PBEsol gives Sb randomly substituted for Mo in cubic molybdenum (Im$\bar{3}$m, No. 229) (12.0 per 100 lattice sites) a minimum Sb–Sb nearest-neighbor distance of 2.87 Å, a minimum Sb–Mo nearest-neighbor distance of 2.66 Å and a minimum Mo–Mo nearest-neighbor distance of 2.54 Å.